Relaxed structures from a DFT study of CH2OH adsorbed on Ru(10-15) precovered with 1.8 (Cp) per nm²

They can include metastable forms and reference structures, such as a clean host or a free molecule. Learned potentials proposed many of the starting structures, and made any amorphous part.

A slab (C16H18ORu100), relaxed in rev-vdW-DF2 with the first 50 atoms held:
135
Lattice="14.2115 0 0 -6.4626 11.9131 0 0 0 22.5" pbc="T T F"
Ru 7.378 0.919 6
Ru 6.086 3.301 6
Ru 4.793 5.684 6
Ru 3.501 8.067 6
Ru 2.208 10.449 6
Ru 0.273 0.148 6.134
Ru -1.02 2.53 6.134
Ru -2.312 4.913 6.134
Ru -3.605 7.296 6.134
Ru -4.897 9.678 6.134
Ru 4.793 1.058 6.804
Ru 3.501 3.441 6.804
Ru 2.208 5.824 6.804
Ru 0.916 8.206 6.804
Ru -0.377 10.589 6.804
Ru 11.899 0.287 6.937
Ru 10.607 2.67 6.937
Ru 9.314 5.053 6.937
Ru 8.022 7.435 6.937
Ru 6.729 9.818 6.937
Ru 2.208 1.198 7.607
Ru 0.916 3.581 7.607
Ru -0.377 5.963 7.607
Ru -1.669 8.346 7.607
Ru -2.962 10.729 7.607
Ru 9.314 0.427 7.741
Ru 8.022 2.81 7.741
Ru 6.729 5.192 7.741
Ru 5.437 7.575 7.741
Ru 4.144 9.957 7.741
Ru -0.377 1.338 8.411
Ru -1.669 3.72 8.411
Ru -2.962 6.103 8.411
Ru -4.254 8.485 8.411
Ru -5.547 10.868 8.411
Ru 6.729 0.567 8.544
Ru 5.437 2.949 8.544
Ru 4.144 5.332 8.544
Ru 2.852 7.714 8.544
Ru 1.559 10.097 8.544
Ru 11.25 1.477 9.214
Ru 9.957 3.86 9.214
Ru 8.665 6.242 9.214
Ru 7.372 8.625 9.214
Ru 6.08 11.008 9.214
Ru 4.144 0.706 9.348
Ru 2.852 3.089 9.348
Ru 1.559 5.471 9.348
Ru 0.267 7.854 9.348
Ru -1.026 10.237 9.348
Ru 8.668 1.62 10.009
Ru 7.378 4.008 10.016
Ru 6.093 6.384 10.012
Ru 4.792 8.768 10.009
Ru 3.494 11.148 10.018
Ru 1.567 0.855 10.133
Ru 0.279 3.23 10.133
Ru -1.017 5.616 10.115
Ru -2.31 7.998 10.127
Ru -3.603 10.376 10.112
Ru 6.071 1.76 10.793
Ru 4.803 4.154 10.786
Ru 3.497 6.523 10.787
Ru 2.205 8.907 10.784
Ru 0.909 11.296 10.777
Ru 11.894 3.366 10.929
Ru 8.013 10.517 10.93
Ru 13.174 0.978 10.951
Ru 10.592 5.736 10.954
Ru 9.295 8.138 10.952
Ru 3.486 1.878 11.621
Ru 2.184 4.276 11.64
Ru 0.893 6.652 11.641
Ru -0.424 9.021 11.606
Ru -1.697 11.417 11.631
Ru 10.588 1.112 11.699
Ru 9.281 3.491 11.728
Ru 8.001 5.882 11.733
Ru 6.699 8.259 11.725
Ru 5.41 10.657 11.699
Ru 0.885 2.023 12.339
Ru -0.386 4.428 12.318
Ru -1.714 6.811 12.327
Ru -2.982 9.148 12.328
Ru -4.256 11.565 12.312
Ru 7.944 1.281 12.466
Ru 6.698 3.647 12.467
Ru 5.392 6.012 12.474
Ru 4.114 8.362 12.458
Ru 2.835 10.791 12.555
Ru 12.568 2.25 13.131
Ru 10.011 6.975 13.083
Ru 7.451 11.692 13.137
Ru 4.15 3.824 13.249
Ru 11.307 4.591 13.155
Ru 2.91 6.176 13.22
Ru 1.562 8.535 13.244
Ru 8.723 9.359 13.155
Ru 0.25 10.942 13.236
Ru 5.485 1.419 13.289
H 2.981 1.535 14.633
C 3.329 10.255 14.738
C 2.61 11.49 14.748
H 9.54 0.557 14.848
H 4.41 10.177 14.836
C 4.65 2.466 14.962
C 11.688 2.347 15.113
C -1.292 3.101 15.15
H 9.538 3.07 15.086
C 10.597 3.323 15.066
H 4.314 3.591 15.126
H 6.432 8.717 15.051
C 2.404 9.169 15.113
C 7.234 9.454 15.051
C 7.037 10.902 15.112
C 1.211 11.223 15.122
C -1.662 4.525 15.156
C -4.886 10.395 15.176
C -5.86 11.498 15.167
C 11.127 4.632 15.303
H -0.955 5.334 15.336
C 8.613 9.156 15.299
C 1.094 9.778 15.274
O 3.633 1.57 15.374
H -3.824 10.531 15.378
H 11.553 1.331 15.487
H -0.336 2.749 15.537
H 6.12 11.359 15.489
H 0.838 0.568 15.578
H 9.016 8.202 15.639
H 7.089 0.016 15.717
H 5.475 2.398 15.693
H 10.571 5.503 15.65
H 2.736 8.299 15.683
H 0.263 9.297 15.788

A slab (C16H18ORu100), relaxed in rev-vdW-DF2 with the first 50 atoms held:
135
Lattice="14.2115 0 0 -6.4626 11.9131 0 0 0 22.5" pbc="T T F"
Ru 7.378 0.919 6
Ru 6.086 3.301 6
Ru 4.793 5.684 6
Ru 3.501 8.067 6
Ru 2.208 10.449 6
Ru 0.273 0.148 6.134
Ru -1.02 2.53 6.134
Ru -2.312 4.913 6.134
Ru -3.605 7.296 6.134
Ru -4.897 9.678 6.134
Ru 4.793 1.058 6.804
Ru 3.501 3.441 6.804
Ru 2.208 5.824 6.804
Ru 0.916 8.206 6.804
Ru -0.377 10.589 6.804
Ru 11.899 0.287 6.937
Ru 10.607 2.67 6.937
Ru 9.314 5.053 6.937
Ru 8.022 7.435 6.937
Ru 6.729 9.818 6.937
Ru 2.208 1.198 7.607
Ru 0.916 3.581 7.607
Ru -0.377 5.963 7.607
Ru -1.669 8.346 7.607
Ru -2.962 10.729 7.607
Ru 9.314 0.427 7.741
Ru 8.022 2.81 7.741
Ru 6.729 5.192 7.741
Ru 5.437 7.575 7.741
Ru 4.144 9.957 7.741
Ru -0.377 1.338 8.411
Ru -1.669 3.72 8.411
Ru -2.962 6.103 8.411
Ru -4.254 8.485 8.411
Ru -5.547 10.868 8.411
Ru 6.729 0.567 8.544
Ru 5.437 2.949 8.544
Ru 4.144 5.332 8.544
Ru 2.852 7.714 8.544
Ru 1.559 10.097 8.544
Ru 11.25 1.477 9.214
Ru 9.957 3.86 9.214
Ru 8.665 6.242 9.214
Ru 7.372 8.625 9.214
Ru 6.08 11.008 9.214
Ru 4.144 0.706 9.348
Ru 2.852 3.089 9.348
Ru 1.559 5.471 9.348
Ru 0.267 7.854 9.348
Ru -1.026 10.237 9.348
Ru 8.671 1.617 10.023
Ru 7.379 4.001 10.003
Ru 6.083 6.386 10.02
Ru 4.79 8.764 10.022
Ru 3.499 11.155 10.006
Ru 1.566 0.853 10.114
Ru 0.278 3.234 10.126
Ru -1.019 5.619 10.123
Ru -2.318 8.001 10.124
Ru -3.604 10.377 10.118
Ru 6.08 1.761 10.777
Ru 4.787 4.148 10.772
Ru 3.479 6.513 10.816
Ru 2.205 8.906 10.782
Ru 0.913 11.292 10.779
Ru 13.178 0.974 10.937
Ru 11.884 3.364 10.938
Ru 10.608 5.747 10.927
Ru 8.007 10.512 10.941
Ru 9.302 8.133 10.964
Ru 3.467 1.889 11.643
Ru 2.184 4.27 11.631
Ru 0.892 6.654 11.622
Ru -0.408 9.034 11.632
Ru -1.718 11.4 11.611
Ru 10.607 1.12 11.719
Ru 9.299 3.498 11.701
Ru 7.998 5.876 11.717
Ru 6.701 8.258 11.713
Ru 5.413 10.652 11.731
Ru 0.868 2.027 12.347
Ru -0.415 4.393 12.325
Ru -1.68 6.814 12.321
Ru -3.022 9.196 12.344
Ru -4.289 11.556 12.33
Ru 6.665 3.664 12.452
Ru 5.42 6.01 12.464
Ru 4.125 8.407 12.468
Ru 2.832 10.743 12.456
Ru 8.009 1.265 12.554
Ru 12.588 2.198 13.09
Ru 11.292 4.614 13.136
Ru 8.694 9.388 13.117
Ru 7.467 11.73 13.118
Ru 5.423 1.418 13.229
Ru 4.21 3.793 13.197
Ru 10.006 6.956 13.161
Ru 1.576 8.623 13.232
Ru 0.278 10.926 13.241
Ru 2.891 6.175 13.435
H 6.587 8.85 14.343
C 8.5 0.776 14.738
C 7.778 2.007 14.741
H 9.583 0.704 14.844
H 8.244 2.986 14.836
O 7.293 9.346 14.846
H 0.25 5.836 14.857
C 6.872 10.759 14.88
H 8.232 5.305 15.037
C 6.377 1.742 15.109
C 10.399 4.645 15.121
C 9.285 5.584 15.057
C 1.303 6.002 15.071
H 5.787 10.8 15.058
C 1.109 11.6 15.1
C -2.608 5.435 15.187
C -3.017 6.848 15.2
C 1.942 7.299 15.157
C 6.256 0.295 15.251
H 2.089 3.926 15.328
C 2.279 4.998 15.313
C 9.766 6.909 15.305
H -2.343 7.677 15.412
H 1.402 8.256 15.354
H 10.3 3.612 15.459
C 3.337 7.056 15.466
H -1.66 5.09 15.6
C 3.537 5.647 15.558
H 4.084 7.824 15.647
H 9.168 7.759 15.633
H 5.798 2.447 15.71
H 1.44 10.748 15.697
H 7.429 11.209 15.717
H 4.472 5.158 15.825
H -1.037 11.727 15.768

A slab (C16H18ORu100), relaxed in rev-vdW-DF2 with the first 50 atoms held:
135
Lattice="14.2115 0 0 -6.4626 11.9131 0 0 0 22.5" pbc="T T F"
Ru 7.378 0.919 6
Ru 6.086 3.301 6
Ru 4.793 5.684 6
Ru 3.501 8.067 6
Ru 2.208 10.449 6
Ru 0.273 0.148 6.134
Ru -1.02 2.53 6.134
Ru -2.312 4.913 6.134
Ru -3.605 7.296 6.134
Ru -4.897 9.678 6.134
Ru 4.793 1.058 6.804
Ru 3.501 3.441 6.804
Ru 2.208 5.824 6.804
Ru 0.916 8.206 6.804
Ru -0.377 10.589 6.804
Ru 11.899 0.287 6.937
Ru 10.607 2.67 6.937
Ru 9.314 5.053 6.937
Ru 8.022 7.435 6.937
Ru 6.729 9.818 6.937
Ru 2.208 1.198 7.607
Ru 0.916 3.581 7.607
Ru -0.377 5.963 7.607
Ru -1.669 8.346 7.607
Ru -2.962 10.729 7.607
Ru 9.314 0.427 7.741
Ru 8.022 2.81 7.741
Ru 6.729 5.192 7.741
Ru 5.437 7.575 7.741
Ru 4.144 9.957 7.741
Ru -0.377 1.338 8.411
Ru -1.669 3.72 8.411
Ru -2.962 6.103 8.411
Ru -4.254 8.485 8.411
Ru -5.547 10.868 8.411
Ru 6.729 0.567 8.544
Ru 5.437 2.949 8.544
Ru 4.144 5.332 8.544
Ru 2.852 7.714 8.544
Ru 1.559 10.097 8.544
Ru 11.25 1.477 9.214
Ru 9.957 3.86 9.214
Ru 8.665 6.242 9.214
Ru 7.372 8.625 9.214
Ru 6.08 11.008 9.214
Ru 4.144 0.706 9.348
Ru 2.852 3.089 9.348
Ru 1.559 5.471 9.348
Ru 0.267 7.854 9.348
Ru -1.026 10.237 9.348
Ru 8.667 1.618 10.009
Ru 7.376 4.004 10.011
Ru 6.087 6.384 10.004
Ru 4.793 8.773 10.011
Ru 3.5 11.149 10.025
Ru 1.575 0.85 10.128
Ru 0.272 3.241 10.119
Ru -1.022 5.615 10.13
Ru -2.311 7.995 10.133
Ru -3.608 10.381 10.11
Ru 6.074 1.762 10.793
Ru 4.799 4.153 10.787
Ru 3.497 6.521 10.787
Ru 2.203 8.905 10.784
Ru 0.905 11.295 10.78
Ru 13.171 0.974 10.922
Ru 11.881 3.352 10.909
Ru 10.58 5.748 10.932
Ru 9.304 8.134 10.932
Ru 8.008 10.502 10.95
Ru 3.486 1.881 11.621
Ru 2.183 4.286 11.642
Ru 0.893 6.639 11.645
Ru -0.429 9.018 11.609
Ru -1.704 11.419 11.638
Ru 10.577 1.125 11.731
Ru 9.279 3.488 11.742
Ru 7.992 5.873 11.716
Ru 6.697 8.259 11.718
Ru 5.427 10.648 11.725
Ru 0.91 2.001 12.306
Ru -1.72 6.805 12.323
Ru -2.976 9.191 12.313
Ru -4.303 11.571 12.329
Ru -0.424 4.398 12.436
Ru 7.945 1.28 12.469
Ru 6.703 3.649 12.465
Ru 5.394 6.012 12.473
Ru 4.118 8.371 12.455
Ru 2.835 10.793 12.556
Ru 12.548 2.149 13.106
Ru 11.211 4.537 13.096
Ru 9.987 7.016 13.128
Ru 7.424 11.753 13.076
Ru 2.921 6.186 13.222
Ru 1.565 8.531 13.243
Ru 8.715 9.363 13.158
Ru 0.254 10.942 13.239
Ru 5.48 1.418 13.288
Ru 4.149 3.829 13.25
H 3.02 1.459 14.669
C 0.003 3.859 14.68
C -0.761 5.059 14.698
C 3.347 10.256 14.743
H 9.576 0.557 14.848
H 1.089 3.822 14.773
H -0.329 6.057 14.789
H 4.43 10.176 14.838
C 2.636 11.493 14.752
C 4.662 2.472 14.961
C -0.886 2.733 15.019
C -2.155 4.733 15.039
H 6.976 7.554 15.019
H 4.28 3.585 15.124
C 9.169 7.039 15.13
C 8.005 7.909 15.056
C 2.414 9.173 15.109
C 1.233 11.233 15.119
C 11.994 3.284 15.178
C -3.885 7.903 15.166
C -4.374 9.29 15.188
C 8.405 9.264 15.29
C 1.107 9.789 15.272
O 3.69 1.538 15.391
H -3.746 10.149 15.423
H 9.112 6 15.459
H -2.892 7.634 15.526
H -0.528 1.855 15.563
H -2.776 5.403 15.637
H 7.759 10.073 15.63
H 7.112 0.029 15.712
H 5.497 2.443 15.682
H 11.172 2.766 15.671
H 2.741 8.303 15.683
H 0.277 9.316 15.796

A slab (C16H18ORu100), relaxed in rev-vdW-DF2 with the first 50 atoms held:
135
Lattice="14.2115 0 0 -6.4626 11.9131 0 0 0 22.5" pbc="T T F"
Ru 7.378 0.919 6
Ru 6.086 3.301 6
Ru 4.793 5.684 6
Ru 3.501 8.067 6
Ru 2.208 10.449 6
Ru 0.273 0.148 6.134
Ru -1.02 2.53 6.134
Ru -2.312 4.913 6.134
Ru -3.605 7.296 6.134
Ru -4.897 9.678 6.134
Ru 4.793 1.058 6.804
Ru 3.501 3.441 6.804
Ru 2.208 5.824 6.804
Ru 0.916 8.206 6.804
Ru -0.377 10.589 6.804
Ru 11.899 0.287 6.937
Ru 10.607 2.67 6.937
Ru 9.314 5.053 6.937
Ru 8.022 7.435 6.937
Ru 6.729 9.818 6.937
Ru 2.208 1.198 7.607
Ru 0.916 3.581 7.607
Ru -0.377 5.963 7.607
Ru -1.669 8.346 7.607
Ru -2.962 10.729 7.607
Ru 9.314 0.427 7.741
Ru 8.022 2.81 7.741
Ru 6.729 5.192 7.741
Ru 5.437 7.575 7.741
Ru 4.144 9.957 7.741
Ru -0.377 1.338 8.411
Ru -1.669 3.72 8.411
Ru -2.962 6.103 8.411
Ru -4.254 8.485 8.411
Ru -5.547 10.868 8.411
Ru 6.729 0.567 8.544
Ru 5.437 2.949 8.544
Ru 4.144 5.332 8.544
Ru 2.852 7.714 8.544
Ru 1.559 10.097 8.544
Ru 11.25 1.477 9.214
Ru 9.957 3.86 9.214
Ru 8.665 6.242 9.214
Ru 7.372 8.625 9.214
Ru 6.08 11.008 9.214
Ru 4.144 0.706 9.348
Ru 2.852 3.089 9.348
Ru 1.559 5.471 9.348
Ru 0.267 7.854 9.348
Ru -1.026 10.237 9.348
Ru 8.673 1.618 10.015
Ru 7.375 4.005 10.009
Ru 6.087 6.385 10.007
Ru 4.792 8.766 10.008
Ru 3.497 11.15 10.023
Ru 1.573 0.847 10.119
Ru 0.282 3.233 10.128
Ru -1.014 5.609 10.114
Ru -2.314 7.998 10.132
Ru -3.601 10.371 10.131
Ru 6.09 1.761 10.787
Ru 4.791 4.138 10.79
Ru 3.504 6.52 10.788
Ru 2.206 8.9 10.781
Ru 0.911 11.293 10.782
Ru 13.173 0.974 10.942
Ru 11.882 3.371 10.946
Ru 10.598 5.75 10.927
Ru 8.011 10.523 10.932
Ru 9.294 8.133 10.962
Ru 3.482 1.892 11.619
Ru 2.19 4.27 11.647
Ru 0.89 6.646 11.64
Ru -0.429 9.025 11.612
Ru -1.697 11.414 11.631
Ru 10.593 1.126 11.719
Ru 9.284 3.492 11.721
Ru 7.986 5.881 11.714
Ru 6.71 8.262 11.718
Ru 5.415 10.648 11.702
Ru 0.871 2.027 12.327
Ru -0.391 4.382 12.329
Ru -1.673 6.793 12.313
Ru -2.993 9.153 12.343
Ru -4.251 11.563 12.319
Ru 7.967 1.276 12.461
Ru 6.702 3.627 12.468
Ru 5.389 5.995 12.477
Ru 4.121 8.36 12.459
Ru 2.838 10.785 12.554
Ru 12.598 2.206 13.08
Ru 10.023 6.902 13.127
Ru 7.435 11.725 13.133
Ru 5.453 1.414 13.249
Ru 11.306 4.576 13.152
Ru 2.907 6.174 13.218
Ru 1.554 8.537 13.236
Ru 8.717 9.381 13.169
Ru 0.261 10.954 13.249
Ru 4.174 3.858 13.292
H 2.876 1.657 14.592
C 3.344 10.182 14.741
C 2.713 11.463 14.739
H 9.711 0.495 14.841
H 4.419 10.034 14.831
C 4.552 2.557 14.955
H 9.03 3.804 14.976
C 9.812 4.561 15.002
H 5.362 1.706 15.117
C 9.552 5.998 15.062
H 6.363 8.93 15.148
C 2.353 9.16 15.116
C 7.162 9.67 15.128
C 1.297 11.287 15.109
C -2.359 5.588 15.198
C -3.375 6.652 15.178
C -4.95 10.605 15.186
C 6.975 11.108 15.167
C -5.921 11.704 15.178
C 11.193 4.319 15.293
C 8.549 9.367 15.318
C 1.083 9.858 15.272
O 3.275 2.12 15.368
H -1.305 5.759 15.411
H 8.578 6.396 15.352
H -3.886 10.738 15.382
H 0.783 0.793 15.529
H 6.049 11.593 15.48
H 11.636 3.381 15.63
H -3.184 7.641 15.597
H 7.215 0.125 15.683
H 4.909 3.309 15.683
H 2.626 8.281 15.705
H 8.945 8.438 15.716
H 0.226 9.433 15.795
